Formula & Space group & Case & Method & Remark & Formation energy [eV] \\
\hline
IrPd2NiGe2 & P-4m2 & neutral Ge-on-Ir antisite, 24-atom cell, from the pure elements & MACE-MPA-0 (machine-learned potential) & - & 1.09 \\
orthorhombic CrZn$_{3}$As$_{2}$Cl$_{2}$ & Cmm2, No. 35 & neutral antisite As on the Zn sublattice (site 1 of 2), 32-atom simulation cell, with respect to the elemental phases & DFT-PBEsol & - & 1.41 \\
Sc2InGaN4 & Cmmm & neutral N vacancy (next to 1 Ga, 1 In and 4 Sc), 32-atom cell, from the pure elements & PET-OMat-S (machine-learned potential) & - & 2.32 \\
Sn3Ge3Si2 & P3m1 & neutral Sn-on-Si antisite (next to 1 Ge and 3 Sn), 32-atom cell, from the pure elements & DFT-r2SCAN & doubtful: it includes the strain energy of another functional's geometry & 0.05 \\
rhombohedral TiHfCN & R-3m, No. 166 & neutral C monovacancy, 32-atom simulation cell, with respect to the elemental phases & DFT-r2SCAN & doubtful: it includes the strain energy of another functional's geometry & 1.68 \\
tetragonal HfZrGe$_{2}$O$_{8}$ & I-4, No. 82 & neutral Ge monovacancy (site 1 of 2), 24-atom simulation cell, with respect to the elemental phases & DFT-PBE & - & 10.50 \\
monoclinic WSSe & Pm, No. 6 & neutral Se monovacancy (site 4 of 4), 24-atom simulation cell, with respect to the elemental phases & MACE-MPA-0 (machine-learned potential) & doubtful: it includes the strain energy of another functional's geometry & 2.02 \\
triclinic WAl$_{4}$ & P1, No. 1 & neutral antisite W on the Al sublattice (site 6 of 7), supercell of 30 atoms, under tungsten-rich conditions & MACE-MPA-0 (machine-learned potential) & - & 0.79 \\
trigonal W$_{2}$SSe$_{3}$ & P3m1, No. 156 & neutral native S interstitial, 24-atom simulation cell, with respect to the elemental phases & PBE+D3(BJ) & - & 2.82 \\
trigonal WMoS$_{2}$Te$_{2}$ & P3m1, No. 156 & neutral antisite W on the Mo sublattice, 24-atom simulation cell, with respect to the elemental phases & r2SCAN+rVV10 & doubtful: it includes the strain energy of another functional's geometry & 0.49 \\
rhombohedral Li$_{2}$TaNbO$_{6}$ & R3, No. 146 & neutral O monovacancy (site 2 of 2), 40-atom simulation cell, with respect to the elemental phases & SevenNet-l3i5 (machine-learned potential) & - & 5.26 \\
monoclinic Na$_{2}$Cu$_{4}$S$_{3}$ & C2/m, No. 12 & neutral S monovacancy (site 3 of 3), 36-atom simulation cell, with respect to the elemental phases & vdW-DF-cx & doubtful: it includes the strain energy of another functional's geometry & 2.91 \\
trigonal HfNbS$_{4}$ & P-3m1, No. 164 & neutral S monovacancy (next to 3 Hf), 24-atom simulation cell, with respect to the elemental phases & SevenNet-l3i5 (machine-learned potential) & doubtful: it includes the strain energy of another functional's geometry & 3.29 \\
trigonal HgZn$_{7}$S$_{6}$Te$_{2}$ & P3m1, No. 156 & neutral S monovacancy (site 3 of 6), 48-atom simulation cell, with respect to the elemental phases & DFT-PBE & doubtful: it includes the strain energy of another functional's geometry & 0.74 \\
cubic Si$_{4}$GeC$_{3}$ & P-43m, No. 215 & neutral antisite Ge on the Si sublattice, 32-atom simulation cell, with respect to the elemental phases & DFT-PBE & doubtful: it includes the strain energy of another functional's geometry & 0.90 \\
triclinic PtPdSe$_{2}$S$_{2}$ & P-1, No. 2 & neutral antisite Se on the S sublattice (next to 2 Pd and 1 S), 24-atom simulation cell, with respect to the elemental phases & rev-vdW-DF2 & - & 0.23 \\